{"formula": "Si₀.₅Ge₀.₅(100)-(2×1) slab with one H adsorbed on each atom of the surface dimers", "case": "reaction Ge-H* + BCl3 → Ge-Cl* + BHCl2, 1.22 nm² cell", "xc": "ωB97M-V//r2SCAN+rVV10", "remark": "not checked against measurements; one random arrangement of the alloy", "reaction energy to the adsorbed products, relative to the separated reactants [eV]": -0.43, "reaction energy from the separated reactants to the separated products [eV]": -0.08, "byproduct desorption energy, E_des [eV]": 0.35}